| Crystal | System | Functional | Remark | Result |
|---|---|---|---|---|
| bare Cu(111) surface | reaction [C5H7O2]* + Ru(PhEt)(Et-chd) → [C5H7O2]Ru(PhEt)* + Et-chd (Ru(PhEt)(Et-chd) = (1-ethyl-1,4-cyclohexadiene)(ethylbenzene)ruthenium) at a full inhibitor layer of acetylacetone (enol) (bound by Hacac → C5H7O2* + ½ H2; 2.7 per nm²), 1.48 nm² cell | rev-vdW-DF2//r2SCAN+rVV10 | not checked against measurements | overall reaction energy, separated reactants to separated products -0.02 eV |
| hydroxylated monoclinic HfO₂(1̄11) surface with 2.3 terminal and 2.3 bridging OH groups per nm² | reaction O-H* + MoCl5 → O-MoCl4* + HCl (with that O pulled off the surface), 1.31 nm² cell | rev-vdW-DF2//r2SCAN+rVV10 | not checked against measurements; other bonds change too | energy of the adsorbed products relative to the separated reactants -2.76 eV; overall reaction energy, separated reactants to separated products -2.37 eV; desorption energy E_des of the gas-phase product 0.39 eV |
| tungsten (110) surface with an ordered (2×1) oxygen adlayer in three-fold hollows at half-monolayer coverage | reaction Hf(NMe2)4 → Hf(NMe2)3* + NMe2* (Hf(NMe2)4 = tetrakis(dimethylamido)hafnium) at a full inhibitor layer of (dimethylamino)trimethylsilane (bound by SiMe3(NMe2) → SiC3H9* + C2H6N*; 1.2 per nm²), 1.70 nm² cell | rev-vdW-DF2//r2SCAN+rVV10 | not checked against measurements | energy of the adsorbed products relative to the separated reactants -0.22 eV |
| clean (100)-oriented TiN surface | tricarbonyl(trimethylenemethane)ruthenium adsorbed on a full inhibitor layer of methanesulfonic acid (bound by MeSO3H → CH3SO3* + ½ H2; 5.6 per nm²), less one molecule per cell,, 1.78 nm² cell | transition-state theory on optB88-vdW//r2SCAN+rVV10 | not checked against measurements; its electronic state is in doubt; with estimated vibrations | Arrhenius Ea for molecular desorption at 250 °C 0.85 eV; log10(k_des/s⁻¹) for molecular desorption at 150 °C 7.4; log10(k_des/s⁻¹) for molecular desorption at 250 °C 9.3; log10(k_des/s⁻¹) for molecular desorption at 350 °C 10.6 |
| SiOCH, modeled as methylated amorphous SiO₂ with 2.8 Si-CH₃ and 1.4 OH per nm² | dimethylamine adsorbed on a full inhibitor layer of (dimethylamino)trimethylsilane (bound by SiMe3(NMe2) + H* → SiC3H9* + C2H7N; 0.7 per nm²), 1.45 nm² cell | r2SCAN+rVV10 | one patch of a glass that a learned potential made; the slab may have a lower form | Δμ per cell on adsorption (positive for positive end outward) -0.11 e Å; ZPE correction to the adsorption energy 0.02 eV; adsorption entropy from harmonic vibrational frequencies at 250 °C and 1 bar -137 J/(mol K) |
| bare Ru(0001) surface | reaction AlH3(NMe3) → AlH2(NMe3)* + H* (AlH3(NMe3) = trihydrido(trimethylamine)aluminium) at a full inhibitor layer of butanethiol (bound by BuSH → C4H9S* + ½ H2; 5.7 per nm²), less one molecule per cell,, 1.57 nm² cell | optB88-vdW//r2SCAN+rVV10 | not checked against measurements; from a constrained structure, not a true saddle; other bonds change too; the top may be a constrained point on the way into the layer | transition-state energy relative to the separated reactants -0.31 eV; TS energy on the inhibited surface relative to that on the uninhibited surface, each at its best site 3.46 eV |
| a-Si₃N₄ with an areal density of 4.3 per nm² for NH₂ and 4.3 per nm² for NH | reaction N-H* + HfCl4 → N-HfCl3* + HCl at a full inhibitor layer of octylphosphonic acid (bound by OctPO3H2 + NH2* → PC8H18O3* + NH3; 4.3 per nm²), less one molecule per cell,, 1.16 nm² cell, gas at 10 Pa | transition-state theory on rev-vdW-DF2//r2SCAN+rVV10 | not checked against measurements; its edge-sharing tetrahedra may be unusually reactive; one patch of a glass that a learned potential made; the reference layer relaxed to a lower form; the slab has a lower form; with estimated vibrations | log k (base 10, k in s⁻¹) for the surface reaction from the adsorbed state at 250 °C -4.7 |